hybrid DFT (HSE06) run on normal C-C bond near the interface between SiO2 and the polar faces of 4H-SiC (model 4), 1.1 Å into the 4H-SiC from interface 1, the Si face, (0001), of 4H-SiC against SiO2, at a site bonded to 1 C + 3 Si (remark: one site in one model; one charge is only metastable; the defect moves or rebonds away from this site; this method missed its lab check; includes rebonding) finished: vertical transition level for charge +1 to 0 above the VBM of 4H-SiC = 3.18 eV, E_rel (q: +1 → 0, after the vertical transition) = 4.07 eV, ΔQ (+1/0) = 3.4 amu^½ Å